ScZr3O (Pm-3m) | GGA-PBEsol | mean atomic volume: 18 Å3/atom
half-Heusler HfPtGe, +2.4% [001] uniaxial strain | optB88-vdW | mean atomic volume: 20 Å3/atom